DFT results

sapphire (aluminum oxide), defect pair of a substitutional Si impurity at the Al site and a substitutional Si impurity at the Al site (Si_Al–Si_Al), defect charge of -2 by r2SCAN (remark: such values missed their lab check, which had only other elements) → initial-state shift in Al 2p core-electron binding energy (ΔCEBE) from its perfect-crystal value, for a single atom 3.2 Å from the defect center -0.85 eV, initial-state shift in Al 2p core-electron binding energy (ΔCEBE) from its perfect-crystal value, for a single atom 4.2 Å from the defect center -0.50 eV, initial-state contribution to the Al 2p XPS binding-energy shift from the pristine crystal, averaged over 3 atoms 4.6 Å from the defect centre -0.91 eV, initial-state contribution to the Al 2p XPS binding-energy shift from the pristine crystal, averaged over 2 atoms 5.0 Å from the defect centre -0.91 eV
zinc-blende AlAs in F-43m, Ge on Al's site, charge +1 by r2SCAN (remark: such values missed their lab check, which had only other elements) → initial-state contribution to the Al 2p XPS binding-energy shift from the pristine crystal, averaged over 11 atoms 4.0 Å from the defect centre 0.33 eV
aluminum nitride, defect pair of a substitutional C impurity at the N site and a vacancy on the N sublattice (C_N–V_N), defect charge of 0 by r2SCAN (remark: such values missed their lab check, which had only other elements) → initial-state shift in Al 2p core-electron binding energy (ΔCEBE) from its perfect-crystal value, for a single atom 1.2 Å from the defect center -0.12 eV, initial-state shift in Al 2p core-electron binding energy (ΔCEBE) from its perfect-crystal value, for a single atom 2.0 Å from the defect center 0.74 eV, initial-state contribution to the Al 2p XPS binding-energy shift from the pristine crystal, averaged over 2 atoms 2.5 Å from the defect centre -0.65 eV, initial-state contribution to the Al 2p XPS binding-energy shift from the pristine crystal, averaged over 2 atoms 3.0 Å from the defect centre 0.65 eV, initial-state shift in Al 2p core-electron binding energy (ΔCEBE) from its perfect-crystal value, for a single atom 3.3 Å from the defect center -0.42 eV, initial-state shift in Al 2p core-electron binding energy (ΔCEBE) from its perfect-crystal value, for a single atom 4.4 Å from the defect center 0.09 eV